DFT results

Compound	Space group	Functional	Calculated E_CBM − E_VBM over the mesh k-points only (may exceed the true Eg, taken as 0 if below 0.1 eV) [eV]
Mg2Fe2AuGa7	C2/c, monoclinic	PBE	0.00
SrLa2MnO5	I4/mcm, tetragonal	PBE+U	2.73
trirutile Ta2VO6	-	PBE+U	0.99
Tl2NiGaF7	Imma, orthorhombic	PBE+U	3.53